Calculated properties

| Compound | Case | Theory | Remark | Binding energy (positive if bound) relative to interstitial H 5.6 Å into the amorphous HfO2 (Fermi level at the VBM of monolayer WS2) [eV] | Binding energy (positive if bound) relative to interstitial H 5.6 Å into the amorphous HfO2 (Fermi level at mid-gap of monolayer WS2) [eV] | Binding energy (positive if bound) relative to interstitial H 5.6 Å into the amorphous HfO2 (Fermi level at the CBM of monolayer WS2) [eV] |
|---|---|---|---|---|---|---|
| oxygen dangling bond (two hafnium neighbors) with added hydrogen close to the interface of amorphous HfO₂ on single-layer WS₂ | at a depth of 1.2 Å in amorphous HfO₂ from interface 1 | HSE06+D3(BJ) | one site in one model; a lower structure may be missing; not checked against measurements | 0.42 | 0.42 | 0.42 |